First-principles data

When an ordered monolayer of the phosphonic acid C18H39O3P (R-PO(OH)2 → RPO3H* + H*, R = octadecyl, H* on a surface anion) on bare tetragonal SrTiO3(001), SrO-ended (4.95 molecules per nm², 3 per cell) is calculated with r²SCAN+rVV10 on rev-vdW-DF2 geometries (remark: this kind of calculation missed its lab check; such changes were mostly too negative), the change in work function after coating, taken as the vacuum-level step with band bending neglected is 2.03 eV.

We ran r²SCAN-D4/SMD//B3LYP-D4 on the aqueous cleavage of the Si-O bond of SiF3-OSn(OH)3 (a cluster model of a silicate of Sn) by HF2⁻ (3 further explicit waters, etchant at 1 mol/L, associative path) (remark: this method missed its lab check; another path, with a much lower barrier, may be taken instead; the metal has fewer neighbors than in many solids, so may react far more easily than its film; the metal may hold too few waters; forms with a further bridge, which can be much lower, were left out) and found that its activation free energy at 25 °C (largest rise from the reactants or any earlier minimum) is 27.2 kJ/mol and its per-bond log10 TST rate (rate in s⁻¹) for 1 M etchant at T = 25 °C is 8.0.

When a Si atom (bonded to 4 F) of gaseous silicon tetrafluoride (SiF4) (isolated gas-phase molecule) is calculated with CCSD(T) with a fixed core hole on r²SCAN+rVV10 geometries, the Si 2p3/2 chemical shift referenced to the silicon atom bonded to 4 H in the free SiH4 molecule is 4.62 eV.

We ran optB88-vdW on rev-vdW-DF2 geometries on an ordered monolayer of the carboxylic acid C11H5F17O2 (R-COOH → RCOO* + ½ H2, R = 1H,1H,2H,2H-perfluorodecyl) on pristine Cu(110) (packing density 2.79 molecules/nm², 1 per supercell) (remark: not checked against measurements; a thicker slab binds a little more weakly) and found that its ΔE_rxn per molecule (vs uncoated surface + gas, negative if favourable) is -2.28 eV.

We ran ωB97M-V/SMD//B3LYP-D4 on the first transition state in the aqueous cleavage of the Si-O bond of Si(OH)2F-OSi(OH)3 (a cluster model of SiO2) by acid hydrolysis with H3O⁺ (1 further explicit water, etchant at 1 mol/L, associative path; at this point: Si-O forms) and found that its Si–O(leaving group) Wiberg bond index is 0.70, its intrinsic atomic orbital (IAO) charge on the Si center is 1.98 e, its leaving-oxygen IAO charge is -1.02 e and its Wiberg index for the partially formed Si-O bond is 0.22.

When the Y_Ge–N_O center in α-quartz germania [P3121] (charge 0, spin 1, about C1 symmetry, nucleus: O with 2 Ge at 1.73 to 1.74 Å, 2.78 Å from the atom with the most spin) is calculated with HSE06, the ¹⁷O A_iso is -5.01 MHz, the A_dip(¹⁷O) (A∥ = A_iso + 2A_dip) is -1.35 MHz, the CQ(¹⁷O) is -7.72 MHz, the EFG asymmetry parameter η is 0.48, the atomic spin population (Voronoi partitioning) is 0.016 electrons and the s contribution to the site's PAW-sphere spin magnetisation is 0.001 electrons.

We ran RPBE//rev-vdW-DF2 on the reaction CH2CHCH2* → CH2CCH2* + H* on Si-terminated NiSi2(111) precovered with 2.6 Si per nm² (1.15 nm² cell) (remark: the surface itself rearranges) and found that its energy barrier for the surface reaction from the adsorbed initial state is 1.44 eV, its ETS − E(separately adsorbed products) is 1.55 eV and its change in apparent activation energy relative to the clean surface, both measured from the gas phase is 0.24 eV.

When the H_i–In_Hf center in monoclinic hafnia (total spin moment of 1 μB in the -1 charge state and 0 μB in the -2 charge state, with a metastable structure in the -2 charge state) is calculated with DD-r²SCAN (remark: one charge is never the lowest (negative U); a lower electronic state was found; the pair isn't bound at some charges; such values missed their lab check), the E_opt (vertical), electron photoionization to the conduction band from charge -2 is 1.11 eV.

We ran PBEsol ΔSCF on r²SCAN geometries on In on Zn's site next to Li on Zn's site in wurtzite ZnO [P63mc] (charge 0, atom: O with 2 Zn at 1.96 Å, 1 Li at 2.00 Å and 1 In at 2.02 Å, 2.0 Å from the defect) (remark: such values missed their lab check) and found that its O 1s core-electron binding energy shift (ΔCEBE) relative to the pristine lattice is -0.13 eV.

When gaseous Ge(CH2tBu)Cl3 (name: trichloro(neopentyl)germane) is calculated with binary-encounter-Bethe (BEB) theory on G0W0 levels//ωB97X-D3(BJ) (remark: not checked against measurements), the total electron-impact ionization cross section at 100 eV is 26.3 Å², the total electron-impact ionization cross section at 200 eV is 20.3 Å², the total electron-impact ionization cross section at 500 eV is 11.7 Å² and the total electron-impact ionization cross section at 1000 eV is 7.01 Å².

When HCOO* → CO2* + H* on Ir(100) is calculated with rev-vdW-DF2 (remark: this method missed its lab check), the energy barrier for the surface reaction from the adsorbed initial state is 0.82 eV.

When H3O⁺-mediated Y–O bond hydrolysis in Y(OH)2(H2O)–OY(OH)2(H2O) (Y2O3 cluster model) in aqueous solution (microsolvated by 3 additional H2O, c(etchant) = 1 mol/L, bond hydrolysis) is calculated with LC-ωPBE-D3(BJ)/SMD//B3LYP-D4 (remark: this method missed its lab check; the metal has fewer neighbors than in many solids, so may react far more easily than its film; the metal may hold too few waters; ωB97M-V's barriers on metals are below measured ones; forms with a further bridge, which can be much lower, were left out), the activation free energy at 25 °C (largest rise from the reactants or any earlier minimum) is 38.5 kJ/mol and the per-bond log10 TST rate (rate in s⁻¹) for 1 M etchant at T = 25 °C is 6.0.